Within r2SCAN+rVV10, an isolated slab with 2 metal-atom layers built from bulk ferroelectric Pca21 HfO2 in the (111) orientation (polar axis along c, bare slab, optimized in-plane lattice constants, areas and face labels from the as-cut cell and its polarization) (remark: not checked against measurements; the film left that phase as it relaxed, and what it became depends on the search) is found to have an effective coordination number (ECN) in cation layer 1, counting from the positively polarised face of 6.6 and an effective coordination number (ECN) in cation layer 2, counting from the positively polarised face of 6.6. Within r2SCAN+rVV10, an isolated slab with 8 metal-atom layers built from bulk ferroelectric Pca21 ZrO2 in the (101) orientation (polar c axis, coverage of 5 H2O per 37 Å² on each face) (remark: not checked against measurements; it may have no barrier to the lower form; only metastable) is found to have an effective coordination number (ECN) in cation layer 1, counting from the positively polarised face of 6.5, an effective coordination number (ECN) in cation layer 2, counting from the positively polarised face of 6.5, an effective coordination number (ECN) in cation layer 3, counting from the positively polarised face of 6.6, an effective coordination number (ECN) in cation layer 4, counting from the positively polarised face of 6.4, an effective coordination number (ECN) in cation layer 5, counting from the positively polarised face of 6.5 and an effective coordination number (ECN) in cation layer 6, counting from the positively polarised face of 6.4. Within r2SCAN+rVV10, a free-standing (011) film of 6 cation layers cut from polar orthorhombic (Pca21) Hf0.5Zr0.5O2 (polar axis c, Hf and Zr in alternate planes, bare) (remark: not checked against measurements; it may have no barrier to the lower form; only metastable) is found to have an effective coordination number (ECN) in cation layer 1, counting from the positively polarised face of 5.1, an effective coordination number (ECN) in cation layer 2, counting from the positively polarised face of 6.3, an effective coordination number (ECN) in cation layer 3, counting from the positively polarised face of 6.6, an effective coordination number (ECN) in cation layer 4, counting from the positively polarised face of 6.6, an effective coordination number (ECN) in cation layer 5, counting from the positively polarised face of 6.3 and an effective coordination number (ECN) in cation layer 6, counting from the positively polarised face of 5.2.